Formula  Symmetry  Method  Result  lab value
TiRh<sub>2</sub>  No. 62  phonons alone in r2SCAN, at 300 K  electronic mean free path ℓ at T = 300 K from r²SCAN, with any spin–orbit coupling correction included 5.2 nm; resistivity due to phonon scattering at 300 K, calculated with the r2SCAN functional and any correction for spin-orbit interaction 69.20 μΩ cm  -
Ta4MoC4  I4/m  the Boltzmann equation for a metal (on r2SCAN's electron-phonon coupling, with PBEsol's spin-orbit correction)  electronic mean free path ℓ at T = 300 K from r²SCAN, with any spin–orbit coupling correction included 7.2 nm; resistivity due to phonon scattering at 300 K, calculated with the r2SCAN functional and any correction for spin-orbit interaction 30.12 μΩ cm; line resistivity at 8 nm linewidth and 300 K (square cross-section, r2SCAN with any spin-orbit coupling correction) 42.9 μΩ cm; τ<sub>Drude</sub> (300 K, r2SCAN, SOC-corrected where applicable) 11.2 fs; ρ<sub>max</sub>/ρ<sub>min</sub> over crystal directions 1.53; phonon-limited resistivity along the most conductive direction at 300 K 26.65 μΩ cm  -
Ni<sub>4</sub>InSb  No. 63  the Boltzmann equation for a metal (on r2SCAN's electron-phonon coupling, with PBEsol's spin-orbit correction)  electronic mean free path ℓ at T = 300 K from r²SCAN, with any spin–orbit coupling correction included 8.0 nm; electron-phonon resistivity ρ<sub>e</sub>-ph at T = 300 K 25.01 μΩ cm; line resistivity at 8 nm linewidth and 300 K (square cross-section, r2SCAN with any spin-orbit coupling correction) 32.3 μΩ cm; τ<sub>Drude</sub> (300 K, r2SCAN, SOC-corrected where applicable) 19.5 fs; resistivity anisotropy ρ<sub>max</sub>/ρ<sub>min</sub> (r2SCAN, with any spin-orbit correction) 1.86; r2SCAN electron-phonon resistivity at 300 K in the lowest-resistivity direction, including any SOC correction 21.15 μΩ cm  -
ZrVSi  No. 129  phonons alone in r2SCAN, at 300 K  electronic mean free path ℓ at T = 300 K from r²SCAN, with any spin–orbit coupling correction included 9.7 nm; electron-phonon resistivity ρ<sub>e</sub>-ph at T = 300 K 17.81 μΩ cm  -
Zr12AgAl3  P4/mmm  phonons alone in r2SCAN, at 300 K  electronic mean free path ℓ at T = 300 K from r²SCAN, with any spin–orbit coupling correction included 2.1 nm; resistivity due to phonon scattering at 300 K, calculated with the r2SCAN functional and any correction for spin-orbit interaction 90.46 μΩ cm  -
Mg<sub>2</sub>Pt  No. 140  the Boltzmann equation for a metal (on r2SCAN's electron-phonon coupling, with PBEsol's spin-orbit correction)  electronic mean free path ℓ at T = 300 K from r²SCAN, with any spin–orbit coupling correction included 21.3 nm; resistivity due to phonon scattering at 300 K, calculated with the r2SCAN functional and any correction for spin-orbit interaction 12.15 μΩ cm; line resistivity at 8 nm linewidth and 300 K (square cross-section, r2SCAN with any spin-orbit coupling correction) 43.1 μΩ cm; electron mean free time in the Drude model at 300 K 23.4 fs; resistivity anisotropy ρ<sub>max</sub>/ρ<sub>min</sub> (r2SCAN, with any spin-orbit correction) 1.54; r2SCAN electron-phonon resistivity at 300 K in the lowest-resistivity direction, including any SOC correction 10.74 μΩ cm  -
MoAlB MAB phase  -  phonons alone in r2SCAN, at 300 K  electronic mean free path ℓ at T = 300 K from r²SCAN, with any spin–orbit coupling correction included 12.1 nm; electron-phonon resistivity ρ<sub>e</sub>-ph at T = 300 K 21.56 μΩ cm  resistivity 34.4 μΩ cm (ceramic, hot-pressed, up to 96.7% dense)
CaPd<sub>2</sub>Au<sub>4</sub>  No. 139  the Boltzmann equation for a metal (on r2SCAN's electron-phonon coupling, with PBEsol's spin-orbit correction)  electronic mean free path ℓ at T = 300 K from r²SCAN, with any spin–orbit coupling correction included 16.6 nm; resistivity due to phonon scattering at 300 K, calculated with the r2SCAN functional and any correction for spin-orbit interaction 13.25 μΩ cm; line resistivity at 8 nm linewidth and 300 K (square cross-section, r2SCAN with any spin-orbit coupling correction) 34.2 μΩ cm; electron mean free time in the Drude model at 300 K 22.2 fs; resistivity anisotropy ρ<sub>max</sub>/ρ<sub>min</sub> (r2SCAN, with any spin-orbit correction) 1.87; r2SCAN electron-phonon resistivity at 300 K in the lowest-resistivity direction, including any SOC correction 11.20 μΩ cm  -
SrNiAl<sub>4</sub>  No. 51  phonons alone in r2SCAN, at 300 K  electronic mean free path ℓ at T = 300 K from r²SCAN, with any spin–orbit coupling correction included 13.7 nm; electron-phonon resistivity ρ<sub>e</sub>-ph at T = 300 K 25.40 μΩ cm  -
La<sub>4</sub>S<sub>3</sub>  No. 65  phonons alone in r2SCAN, at 300 K  electronic mean free path ℓ at T = 300 K from r²SCAN, with any spin–orbit coupling correction included 5.9 nm; electron-phonon resistivity ρ<sub>e</sub>-ph at T = 300 K 49.77 μΩ cm  -
Zr<sub>2</sub>O  No. 149  phonons alone in r2SCAN, at 300 K  electronic mean free path ℓ at T = 300 K from r²SCAN, with any spin–orbit coupling correction included 3.1 nm; electron-phonon resistivity ρ<sub>e</sub>-ph at T = 300 K 119.85 μΩ cm  -
TaW  No. 65  the Boltzmann equation for a metal (on r2SCAN's electron-phonon coupling, with PBEsol's spin-orbit correction)  electronic mean free path ℓ at T = 300 K from r²SCAN, with any spin–orbit coupling correction included 9.6 nm; resistivity due to phonon scattering at 300 K, calculated with the r2SCAN functional and any correction for spin-orbit interaction 8.16 μΩ cm; line resistivity at 8 nm linewidth and 300 K (square cross-section, r2SCAN with any spin-orbit coupling correction) 15.4 μΩ cm; electron mean free time in the Drude model at 300 K 10.7 fs; resistivity anisotropy ρ<sub>max</sub>/ρ<sub>min</sub> (r2SCAN, with any spin-orbit correction) 1.02; r2SCAN electron-phonon resistivity at 300 K in the lowest-resistivity direction, including any SOC correction 8.08 μΩ cm  -